r2SCAN run on HfO2 (Pca21), complex of the oxygen vacancy and a sulfur-on-oxygen substitution (VO–SO), in the lowest-energy configuration along its migration path (remark: a rival form or path lies close; not checked against measurements) finished: min eig(Pij), elastic dipole tensor, q = +2, EF − E_VBM = 0 (positive for expansion) = 9.6 eV, P2 (principal elastic dipole components ordered P1 ≤ P2 ≤ P3, positive = expansive), q = +2, EF = E_VBM = 19.6 eV, maximum eigenvalue of the elastic dipole tensor Pij for q = +2 and EF = E_VBM (positive = expansive) = 24.5 eV
r2SCAN run on monoclinic ZrO2 (P21/c), interstitial N, in its lowest form at each charge (remark: not checked against measurements) finished: min eig(Pij), elastic dipole tensor, q = +1, EF − E_VBM = 0 (positive for expansion) = -1.1 eV, P2 (principal elastic dipole components ordered P1 ≤ P2 ≤ P3, positive = expansive), q = +1, EF = E_VBM = 5.6 eV, maximum eigenvalue of the elastic dipole tensor Pij for q = +1 and EF = E_VBM (positive = expansive) = 9.7 eV
DD-r2SCAN run on Si-I, complex of tin at a substitutional site and nitrogen at a substitutional site (SnSi–NSi), lowest-energy configuration for each charge state finished: min eig(Pij), elastic dipole tensor, q = -1, EF − E_VBM = 0 (positive for expansion) = -14.2 eV, P2 (principal elastic dipole components ordered P1 ≤ P2 ≤ P3, positive = expansive), q = -1, EF = E_VBM = -14.2 eV, maximum eigenvalue of the elastic dipole tensor Pij for q = -1 and EF = E_VBM (positive = expansive) = 4.4 eV
r2SCAN run on wurtzite AlN (P63mc), mercury-on-aluminum substitution (HgAl), lowest-energy configuration for each charge state (remark: not checked against measurements) finished: min eig(Pij), elastic dipole tensor, q = +1, EF − E_VBM = 0 (positive for expansion) = 8.6 eV, P2 (principal elastic dipole components ordered P1 ≤ P2 ≤ P3, positive = expansive), q = +1, EF = E_VBM = 15.5 eV, maximum eigenvalue of the elastic dipole tensor Pij for q = +1 and EF = E_VBM (positive = expansive) = 19.2 eV